Simulation summary

first TS of Si-N bond scission by the HF2⁻ ion in aqueous solution (Si(OH)3-NH2 cluster model of silicon nitride), no further explicit waters, etchant at 1 mol/L, associative path; at this point: Si-F forms by B3LYP-D4/C-PCM -> Si–N(leaving group) distance 1.709 Å, imaginary frequency (absolute value) 169 1/cm, Si-F distance (forming bond) 2.240 Å, angle between the incoming and leaving groups at the reaction center 81 degrees
missing O atom with N added, near the boundary of amorphous SiO2 on amorphous InGaZnO4, within non-crystalline InGaZnO4, 3.1 Å from interface no. 2 by DFT-HSE06 (remark: one site in one model; a lower structure may be missing; the passivant doesn't stay bonded at the defect; includes a wider rearrangement of the stack; an unsure charge correction; its depth differs with its charge; not checked against measurements) -> binding energy Eb referenced to an isolated N atom, positive for a bound state, for the Fermi level at the valence band maximum of amorphous InGaZnO4 8.71 eV, binding energy of N relative to a free N atom (positive if bound), Fermi level at midgap of amorphous InGaZnO4 4.78 eV